tetragonal Cl6 Cs2 Cu1 Pd1 (#139), neutral Cl vacancy (V<sub>Cl</sub>) (next to 1 Cu and 1 Pd), supercell of 30 atoms | optPBE-vdW | density of states within about 0.4 eV of the Fermi level: 0.289 states/eV per atom
Co2Ti3Ge4 (C2/m) | r²SCAN | density of states within about 0.4 eV of the Fermi level: 0.653 states/eV per atom
tetragonal Ag1 La4 Mg3 (#123), neutral N interstitial defect (N<sub>i</sub>), supercell of 32 atoms | r²SCAN | density of states within about 0.4 eV of the Fermi level: 0.920 states/eV per atom
triclinic Nb5 Ni4 P4 (#2), Sb-for-P substitution (Sb<sub>P</sub>), sublattice concentration 1/8 | r²SCAN | density of states within about 0.4 eV of the Fermi level: 0.476 states/eV per atom